{"formula": "Ti2NbB4", "sg": "Immm", "case": "(100) surface, 7.6 Å film", "xc": "v2-sregTM", "density of electronic states g(E) within roughly 0.2 eV on either side of the Fermi level [states/eV per atom]": 0.501}
{"formula": "Sc3Ir2Co", "sg": "Cmmm", "case": "(010) surface, 6.7 Å film", "xc": "GGA-PBEsol", "density of electronic states g(E) within roughly 0.2 eV on either side of the Fermi level [states/eV per atom]": 0.782, "maximum atom-resolved spin moment [μ_B]": 0.000}
{"formula": "GaPtTi(11-20) surface", "sg": "P6₃/mmc, hexagonal", "case": "4.4 Å film", "xc": "GGA-PBEsol", "density of electronic states g(E) within roughly 0.2 eV on either side of the Fermi level [states/eV per atom]": 0.979}
{"formula": "C₂HfN₃Ti₄", "sg": "C2/m, monoclinic", "xc": "HSE", "density of electronic states g(E) within roughly 0.2 eV on either side of the Fermi level [states/eV per atom]": 0.260}
{"formula": "vanadium monoxide", "case": "thin (11-20)-oriented layer, about 9 Å thick, with S for the outermost O", "xc": "rMS-RPBEl", "remark": "doubtful: the cells may be in different spin or electronic states, so their differences needn't come from the stated change", "density of electronic states g(E) within roughly 0.2 eV on either side of the Fermi level [states/eV per atom]": 0.646}
{"formula": "CoPdSb₂(10-10) surface", "sg": "P-3m1, trigonal", "case": "17.1 Å film", "xc": "r2SCAN+rVV10", "density of electronic states g(E) within roughly 0.2 eV on either side of the Fermi level [states/eV per atom]": 0.579}
{"formula": "CoFeNi₃", "sg": "R3m, rhombohedral", "xc": "GGA-PBEsol", "density of electronic states g(E) within roughly 0.2 eV on either side of the Fermi level [states/eV per atom]": 1.032, "spin polarization near E_F [%]": -62.90, "Voigt–Reuss–Hill shear modulus [GPa]": 106.9, "aggregate Young's modulus Y (VRH) [GPa]": 276.2, "elastic stiffness coefficient c11 [GPa]": 392.8, "elastic stiffness coefficient c12 [GPa]": 152.1}
{"formula": "AgCu(11-20) surface", "sg": "R-3m, rhombohedral", "case": "8.3 Å film", "xc": "vdW-DF-cx", "remark": "doubtful", "density of electronic states g(E) within roughly 0.2 eV on either side of the Fermi level [states/eV per atom]": 0.306}
{"formula": "Ca3MgIn4", "sg": "P4/mmm", "case": "(110) surface, 5.3 Å film", "xc": "HSE", "remark": "doubtful: the cells may differ in a second way, such as a distortion that only some of them made, so their differences needn't come from the stated change", "density of electronic states g(E) within roughly 0.2 eV on either side of the Fermi level [states/eV per atom]": 0.407}
{"formula": "Ir₄Mg(110) surface", "sg": "I4/m, tetragonal", "case": "17.2 Å film", "xc": "r2SCAN+rVV10", "density of electronic states g(E) within roughly 0.2 eV on either side of the Fermi level [states/eV per atom]": 0.714}
{"formula": "Co₄Ga₃V(100) surface", "sg": "I4/mmm, tetragonal", "case": "4.0 Å film", "xc": "GGA-PBEsol", "density of electronic states g(E) within roughly 0.2 eV on either side of the Fermi level [states/eV per atom]": 1.012, "maximum atom-resolved spin moment [μ_B]": 0.000, "spin polarization near E_F [%]": -5.13}
{"formula": "PdSi₂Zr₂(100) surface", "sg": "Immm, orthorhombic", "case": "7.6 Å film", "xc": "HSE", "density of electronic states g(E) within roughly 0.2 eV on either side of the Fermi level [states/eV per atom]": 0.647}
{"formula": "BaCuGa₂(001) surface", "sg": "Cmcm, orthorhombic", "case": "14.2 Å film", "xc": "GGA-PBEsol", "remark": "doubtful", "density of electronic states g(E) within roughly 0.2 eV on either side of the Fermi level [states/eV per atom]": 0.517}
{"formula": "CoFe₃Mn(010) surface", "sg": "Cmmm, orthorhombic", "case": "9.9 Å film", "xc": "HISS", "density of electronic states g(E) within roughly 0.2 eV on either side of the Fermi level [states/eV per atom]": 0.335, "spin polarization near E_F [%]": -48.04, "maximum atom-resolved spin moment [μ_B]": 3.699}
{"formula": "Al₅RhRu₄", "case": "thin (110)-oriented layer, about 9 Å thick ({310} on the underlying cubic axes), with Pt for the outermost Al", "xc": "HSE12s+SOC", "density of electronic states g(E) within roughly 0.2 eV on either side of the Fermi level [states/eV per atom]": 0.496}
{"formula": "NbNi₃", "sg": "P6₃/mmc, hexagonal", "xc": "HSE", "density of electronic states g(E) within roughly 0.2 eV on either side of the Fermi level [states/eV per atom]": 0.377}
{"formula": "Zr4AuAg", "sg": "P4/mmm", "xc": "r2SCAN+rVV10+SOC", "density of electronic states g(E) within roughly 0.2 eV on either side of the Fermi level [states/eV per atom]": 0.473}
{"formula": "Pt₄RhTa₅", "sg": "P4/mmm, tetragonal", "xc": "GGA-PBEsol", "density of electronic states g(E) within roughly 0.2 eV on either side of the Fermi level [states/eV per atom]": 0.631, "Voigt–Reuss–Hill shear modulus [GPa]": 123.0, "aggregate Young's modulus Y (VRH) [GPa]": 320.2, "elastic stiffness coefficient c11 [GPa]": 492.3, "elastic stiffness coefficient c12 [GPa]": 118.3, "elastic stiffness coefficient c13 [GPa]": 181.3}
{"formula": "Mg₂Pd₃Sn₂(11-20) surface", "sg": "R3m, rhombohedral", "case": "11.2 Å film", "xc": "r²SCAN", "remark": "doubtful", "density of electronic states g(E) within roughly 0.2 eV on either side of the Fermi level [states/eV per atom]": 0.447}
{"formula": "Ca2Cu2Ga", "case": "(100) film, about 8 Å thick", "xc": "HSE", "density of electronic states g(E) within roughly 0.2 eV on either side of the Fermi level [states/eV per atom]": 0.300}
{"formula": "IrSn4", "sg": "P4/nbm", "case": "(100) surface, 6.3 Å film", "xc": "LDA", "density of electronic states g(E) within roughly 0.2 eV on either side of the Fermi level [states/eV per atom]": 0.541}
{"formula": "Al₂Cu₂Ni(010) surface", "sg": "Cm, monoclinic", "case": "7.1 Å film", "xc": "r2SCAN+rVV10", "remark": "doubtful", "density of electronic states g(E) within roughly 0.2 eV on either side of the Fermi level [states/eV per atom]": 0.330}
{"formula": "CrIr₅V₄(101) surface", "sg": "P4/mmm, tetragonal", "case": "10.7 Å film", "xc": "HSE", "density of electronic states g(E) within roughly 0.2 eV on either side of the Fermi level [states/eV per atom]": 0.580}
{"formula": "RhGa3", "sg": "P42/mnm", "case": "(100) surface, 16.2 Å film", "xc": "N12", "density of electronic states g(E) within roughly 0.2 eV on either side of the Fermi level [states/eV per atom]": 0.337}
{"formula": "AgCu₂(110) surface", "sg": "I4/mmm, tetragonal", "case": "3.8 Å film", "xc": "HSE", "density of electronic states g(E) within roughly 0.2 eV on either side of the Fermi level [states/eV per atom]": 0.202}
{"formula": "InSn₃", "sg": "I4/mmm, tetragonal", "xc": "HISS", "density of electronic states g(E) within roughly 0.2 eV on either side of the Fermi level [states/eV per atom]": 0.430, "average electron speed at the Fermi level [10⁵ m/s]": 13.26}
{"formula": "hcp aluminum(10-11) surface", "case": "19.6 Å film", "xc": "GGA-PBEsol", "density of electronic states g(E) within roughly 0.2 eV on either side of the Fermi level [states/eV per atom]": 0.405}
{"formula": "Al₃FeMn₂(101) surface", "sg": "P4/mmm, tetragonal", "case": "8.1 Å film", "xc": "r²SCAN", "remark": "doubtful", "density of electronic states g(E) within roughly 0.2 eV on either side of the Fermi level [states/eV per atom]": 0.614, "spin polarization near E_F [%]": -24.96, "maximum atom-resolved spin moment [μ_B]": 3.876}
{"formula": "Al₆CoGa₂(100) surface", "sg": "Immm, orthorhombic", "case": "8.2 Å film", "xc": "HSE", "remark": "doubtful", "density of electronic states g(E) within roughly 0.2 eV on either side of the Fermi level [states/eV per atom]": 0.314}
{"formula": "AgAlCaY(110) surface", "sg": "F-43m, cubic", "case": "10.2 Å film", "xc": "EV93", "remark": "doubtful", "density of electronic states g(E) within roughly 0.2 eV on either side of the Fermi level [states/eV per atom]": 0.672}
{"formula": "Bi₂HgSn₂", "sg": "P-1, triclinic", "xc": "optB86b-vdW", "density of electronic states g(E) within roughly 0.2 eV on either side of the Fermi level [states/eV per atom]": 0.479}
{"formula": "MgNi2P2", "sg": "I4/mmm", "case": "(100) surface, 11.5 Å film", "xc": "OFR2", "density of electronic states g(E) within roughly 0.2 eV on either side of the Fermi level [states/eV per atom]": 0.428}